[PBE+D3(BJ)] GaSbSTe₂ (#160): lowest optical-branch frequency at the BZ center (negative for an imaginary mode) = 48.81 cm-1
[PET-OMat-S (machine-learned potential)] NbBPb₂ (#160) (remark: doubtful: it relaxed to a cell whose proportions differ from the given one's by over 8%): lowest optical-branch frequency at the BZ center (negative for an imaginary mode) = 31.89 cm-1
[MACE-MPA-0 (machine-learned potential)] SnCSi₂O₈ (#44): lowest optical-branch frequency at the BZ center (negative for an imaginary mode) = 64.38 cm-1
[GFN1-xTB (tight binding)] hexagonal BN, 4 GPa: lowest optical-branch frequency at the BZ center (negative for an imaginary mode) = 47.32 cm-1
[MACE-MPA-0 (machine-learned potential)] Ni₃Ag₃Sn₂ (#160): lowest optical-branch frequency at the BZ center (negative for an imaginary mode) = 31.28 cm-1
[DFT-PBEsol] wurtzite SiC, -1.2% isotropic strain within the (101̄0) plane: lowest optical-branch frequency at the BZ center (negative for an imaginary mode) = 250.9 cm-1
[MACE-MPA-0 (machine-learned potential)] SnO, free-standing 2D crystal, +1.6% in-plane biaxial strain: lowest optical-branch frequency at the BZ center (negative for an imaginary mode) = 77.64 cm-1
[MACE-MPA-0 (machine-learned potential)] Zr4CoAg (I422): lowest optical-branch frequency at the BZ center (negative for an imaginary mode) = 39.61 cm-1
[PET-OMAD-S (machine-learned potential)] ZnGeN2 (R-3m), +1% biaxial strain in the (10-10) plane: lowest optical-branch frequency at the BZ center (negative for an imaginary mode) = 71.17 cm-1
[revPBE+D3] ordered Mg₀.₅Zn₀.₅O (#31), uniaxial [010] strain of -3%: lowest optical-branch frequency at the BZ center (negative for an imaginary mode) = 90.31 cm-1
[SevenNet-l3i5 (machine-learned potential)] MgGa₂O₄ (#139): lowest optical-branch frequency at the BZ center (negative for an imaginary mode) = -327.2 cm-1
[MACE-MPA-0 (machine-learned potential)] LuAl₂GaO₆ (#146): lowest optical-branch frequency at the BZ center (negative for an imaginary mode) = 156.5 cm-1
[DFT (LDA)] Na₃Cd (#225): lowest optical-branch frequency at the BZ center (negative for an imaginary mode) = 93.21 cm-1
[PET-OMat-S (machine-learned potential)] Hg₄SeSTe₂ (#123): lowest optical-branch frequency at the BZ center (negative for an imaginary mode) = -45.39 cm-1
[PET-OMAD-S (machine-learned potential)] Ag₃Cu₃Sn₂ (#25): lowest optical-branch frequency at the BZ center (negative for an imaginary mode) = 30.32 cm-1
[DFT-PBE] NbNO (#109), 8 GPa: lowest optical-branch frequency at the BZ center (negative for an imaginary mode) = 89.60 cm-1, ε_∞ (isotropic average) = 8.970, n_∞ (orientational average) = 2.995
[MACE-MPA-0 (machine-learned potential)] BaSi2 (P-3m1), on the lattice of CaSi2: lowest optical-branch frequency at the BZ center (negative for an imaginary mode) = 185.4 cm-1
[PET-OMat-S (machine-learned potential)] SrSn2Si2 (P-3m1): lowest optical-branch frequency at the BZ center (negative for an imaginary mode) = 77.36 cm-1
[PET-OMat-S (machine-learned potential)] spinel MgIn2O4 (Fd-3m): lowest optical-branch frequency at the BZ center (negative for an imaginary mode) = 80.93 cm-1
[DFT (LDA)] Cu₂CdGeSe₄ (#121): lowest optical-branch frequency at the BZ center (negative for an imaginary mode) = 37.67 cm-1
[DFT-PBEsol] ordered Sn₀.₂₅Ge₀.₇₅ (#164), +4.5% isotropic strain within the (0001) plane: lowest optical-branch frequency at the BZ center (negative for an imaginary mode) = 36.10 cm-1
[MACE-MPA-0 (machine-learned potential)] TiTaNbIr₉ (#99): lowest optical-branch frequency at the BZ center (negative for an imaginary mode) = 81.56 cm-1
[DFT (LDA)] MnFe₂ (#164): lowest optical-branch frequency at the BZ center (negative for an imaginary mode) = 155.9 cm-1
[PET-OMat-S (machine-learned potential)] BaBiO₂Cl (#63), -1% isotropic strain within the (001) plane: lowest optical-branch frequency at the BZ center (negative for an imaginary mode) = 72.38 cm-1